- the second transition state in the aqueous cleavage of the Si-Cl bond of Si(SiH3)3-Cl (a cluster model of silicon after a halogen's etch) by OH⁻, 4 further explicit waters, etchant at 1 mol/L, associative path; at this point: Si-Cl breaks and 2 H transfers: B3LYP-D4/C-PCM d(Si–Cl) for the bond to the leaving group 2.746 angstrom, imaginary frequency (absolute value) 246 cm-1
- a shorted capacitor of polar (Pca21) Hf0.5Zr0.5O2 (001) between Mo(110) electrodes, 8 cation planes thick, ordered alloy, bcc Mo strained to fit the film, abrupt single-domain model, polarization counted from cubic fluorite, with Pt in place of the metal of the electrode's first plane at its top interface: r²SCAN+rVV10 (remark: not checked against measurements; an electrode reconstructed) Δ[(φn,top + φn,bottom)/2] between polarization states (up − down) 0.68 eV, ΔE (Pup state minus P_down state) -1.31 J m-2, voltage on the top electrode that equalizes the depths of the two ferroelectric wells, to first order 1.13 V
- antipolar orthorhombic (Pbca) ZrO2 with Mg on 6.25% of the cation sites and Mo on 6.25% of the cation sites, stress-free, one quasi-random Zr28Mg2Mo2O64 cell: HSE06 on r²SCAN+rVV10 geometries (remark: not checked against measurements) energy above the polar orthorhombic phase (Pca2_1) 3.8 meV per formula unit
- SiC (silicon carbide) in P63mc, no. 186, B_Si at the Si core of the Frank partial bounding an intrinsic stacking fault, 4H polytype, b = 1/4[0001], ξ along ⟨11-20⟩, faulted (0001) plane, lowest-energy core among those searched, 12.3 Å line length per defect: r²SCAN (remark: this method missed its lab check in Si) binding energy to the dislocation (positive = attractive) at a Fermi level 0.57 eV above the VBM 2.57 eV, binding energy to the dislocation (positive = attractive) at a Fermi level 1.74 eV above the VBM 1.08 eV